{"formula": "In-Zn-O in the amorphous phase (In:Zn at. ratio 2:1)", "case": "H atom (of a hydroxyl; nearest O at 0.980 and 1.87 Å; its O has Zn at 2.08 Å (which has 5 O), In at 2.24 Å (5 O), Zn at 2.26 Å (5 O)) at interstitial H (charge -1; as a hydroxyl; nearest metals Zn at 2.5 Å, Zn at 2.6 Å, In at 2.6 Å, In at 2.6 Å and In at 2.8 Å)", "xc": "HSE06 on r²SCAN geometries", "remark": "such values missed their lab check, which had only other elements; a learned potential made the glass; it may ionize in a larger cell; metals trap two of the electrons, and in HSE06 such forms are almost never as stable as charge +1; includes a lasting rearrangement of the glass", "²H QCC (C_Q) [MHz]": 0.249, "electric field gradient asymmetry parameter": 0.05}
{"formula": "low-density amorphous InGaZnO₄ (5.53 g/cm³)", "case": "H atom (neighbours Ga at 1.68 Å (which has 4 O), In at 1.95 Å (4 O); nearest O at 2.31 and 2.46 Å) at an O vacancy holding one H (charge -1; as H on metal; the missing O was bonded to 2 In and 1 Ga; nearest metals In at 1.4 Å, In at 2.1 Å, Ga at 2.7 Å, Ga at 3.2 Å and Zn at 3.2 Å)", "xc": "HSE06 on r²SCAN geometries", "remark": "such values missed their lab check, which had only other elements; a learned potential made the glass; it may ionize in a larger cell; metals trap two of the electrons, and in HSE06 such forms are almost never as stable as charge +1", "²H QCC (C_Q) [MHz]": 0.072, "electric field gradient asymmetry parameter": 0.22}
{"formula": "amorphous In-Ga-Zn oxide (In:Ga:Zn = 3:2:1)", "case": "H atom (neighbours Ga at 1.60 Å (which has 3 O); nearest O at 2.81 and 2.89 Å) at an O vacancy holding one H (charge +1; as H on metal; the missing O was bonded to 2 In, 1 Ga and 1 Zn; nearest metals Ga at 1.9 Å, Zn at 2.5 Å, In at 2.7 Å, In at 3.1 Å and In at 3.6 Å)", "xc": "HSE06 on r²SCAN geometries", "remark": "such values missed their lab check, which had only other elements; a learned potential made the glass", "²H QCC (C_Q) [MHz]": 0.068, "electric field gradient asymmetry parameter": 0.08}
{"formula": "non-crystalline In–Ga–Zn oxide with [In]:[Ga]:[Zn] = 1:3:2", "case": "H atom (of a hydroxyl; nearest O at 1.000 and 1.54 Å; its O has Zn at 2.00 Å (which has 4 O), Zn at 2.06 Å (4 O), In at 2.26 Å (5 O)) at interstitial H (charge +1; as a hydroxyl; nearest metals Zn at 2.5 Å, In at 2.5 Å, Ga at 2.5 Å, Zn at 2.6 Å and In at 2.7 Å)", "xc": "r²SCAN", "remark": "such values missed their lab check, which had only other elements; a learned potential made the glass", "²H QCC (C_Q) [MHz]": 0.185, "electric field gradient asymmetry parameter": 0.06}
{"formula": "In₂O₃ in the amorphous state", "case": "H atom (of a hydroxyl; nearest O at 0.983 and 1.99 Å; its O has In at 2.10 Å (which has 4 O), In at 2.13 Å (5 O)) at interstitial H (charge +1; as a hydroxyl; nearest metals In at 2.7 Å, In at 2.8 Å, In at 3.1 Å, In at 3.2 Å and In at 3.2 Å)", "xc": "HSE06 on r²SCAN geometries", "remark": "such values missed their lab check, which had only other elements; a learned potential made the glass; includes a lasting rearrangement of the glass", "²H QCC (C_Q) [MHz]": 0.242, "electric field gradient asymmetry parameter": 0.08}
{"formula": "In-Zn-O in the amorphous phase (In:Zn at. ratio 1:2)", "case": "H atom (neighbours Zn at 1.65 Å (which has 3 O), In at 1.86 Å (4 O); nearest O at 2.59 and 2.60 Å) at interstitial H (charge -1; as H on metal; nearest metals Zn at 1.6 Å, In at 1.9 Å, Zn at 2.7 Å, Zn at 2.8 Å and Zn at 2.8 Å)", "xc": "HSE06 on r²SCAN geometries", "remark": "such values missed their lab check, which had only other elements; a learned potential made the glass; the structure isn't a minimum in HSE06; usually not the lowest form at this charge", "²H QCC (C_Q) [MHz]": 0.055, "electric field gradient asymmetry parameter": 0.63}
{"formula": "non-crystalline In–Ga–Zn oxide with [In]:[Ga]:[Zn] = 1:1:2", "case": "H atom (of a hydroxyl; nearest O at 0.978 and 2.27 Å; its O has Ga at 1.90 Å (which has 4 O), Zn at 2.07 Å (5 O)) at interstitial H (charge +1; as a hydroxyl; nearest metals Ga at 2.4 Å, Zn at 2.6 Å, Zn at 2.8 Å, Ga at 2.8 Å and In at 3.0 Å)", "xc": "HSE06 on r²SCAN geometries", "remark": "such values missed their lab check, which had only other elements; a learned potential made the glass", "²H QCC (C_Q) [MHz]": 0.262, "electric field gradient asymmetry parameter": 0.04}
{"formula": "non-crystalline In–Ga–Zn oxide with [In]:[Ga]:[Zn] = 1:3:6", "case": "H atom (of a hydroxyl; nearest O at 0.999 and 1.67 Å; its O has Ga at 1.97 Å (which has 4 O), Zn at 2.09 Å (4 O), In at 2.52 Å (4 O)) at interstitial H (charge -1; as a hydroxyl; nearest metals Ga at 2.4 Å, Zn at 2.6 Å, In at 2.7 Å, In at 2.7 Å and Zn at 3.0 Å)", "xc": "HSE06 on r²SCAN geometries", "remark": "such values missed their lab check, which had only other elements; a learned potential made the glass; metals trap two of the electrons, and in HSE06 such forms are almost never as stable as charge +1", "²H QCC (C_Q) [MHz]": 0.195, "electric field gradient asymmetry parameter": 0.04}
{"formula": "amorphous In-Zn oxide (In:Zn = 5:1)", "case": "H atom (of a hydroxyl; nearest O at 0.976 and 2.01 Å; its O has In at 2.27 Å (which has 5 O), In at 2.39 Å (6 O), In at 2.43 Å (6 O)) at interstitial H (charge +1; as a hydroxyl; nearest metals In at 2.4 Å, In at 2.5 Å, In at 2.6 Å, In at 2.8 Å and In at 3.3 Å)", "xc": "HSE06 on r²SCAN geometries", "remark": "such values missed their lab check, which had only other elements; a learned potential made the glass", "²H QCC (C_Q) [MHz]": 0.266, "electric field gradient asymmetry parameter": 0.06}
{"formula": "non-crystalline In–Ga–Zn oxide with [In]:[Ga]:[Zn] = 2:1:1", "case": "H atom (of a hydroxyl; nearest O at 0.967 and 2.44 Å; its O has Zn at 2.01 Å (which has 4 O), In at 2.22 Å (6 O), In at 2.37 Å (7 O)) at interstitial H (charge +1; as a hydroxyl; nearest metals Zn at 2.3 Å, In at 2.6 Å, In at 2.7 Å, In at 2.9 Å and In at 2.9 Å)", "xc": "r²SCAN", "remark": "such values missed their lab check, which had only other elements; a learned potential made the glass", "²H QCC (C_Q) [MHz]": 0.299, "electric field gradient asymmetry parameter": 0.03}
{"formula": "amorphous In-Ga oxide (In:Ga = 1:1)", "case": "H atom (of a hydroxyl; nearest O at 1.013 and 1.54 Å; its O has Ga at 1.92 Å (which has 5 O), In at 2.21 Å (4 O), In at 2.65 Å (7 O)) at interstitial H (charge -1; as a hydroxyl; nearest metals Ga at 2.3 Å, In at 2.5 Å, In at 2.7 Å, In at 2.7 Å and In at 2.9 Å)", "xc": "LAK on r²SCAN geometries", "remark": "such values missed their lab check, which had only other elements; a learned potential made the glass; metals trap two of the electrons, and in HSE06 such forms are almost never as stable as charge +1", "²H QCC (C_Q) [MHz]": 0.154, "electric field gradient asymmetry parameter": 0.12}
{"formula": "amorphous In-Ga-Zn oxide (In:Ga:Zn = 2:2:1)", "case": "H atom (of a hydroxyl; nearest O at 0.981 and 2.03 Å; its O has Zn at 2.01 Å (which has 4 O), In at 2.14 Å (6 O), In at 2.54 Å (6 O)) at interstitial H (charge -1; as a hydroxyl; nearest metals Zn at 2.5 Å, In at 2.7 Å, Zn at 2.7 Å, In at 3.0 Å and Ga at 3.1 Å)", "xc": "HSE06 on r²SCAN geometries", "remark": "such values missed their lab check, which had only other elements; a learned potential made the glass; metals trap two of the electrons, and in HSE06 such forms are almost never as stable as charge +1", "²H QCC (C_Q) [MHz]": 0.249, "electric field gradient asymmetry parameter": 0.04}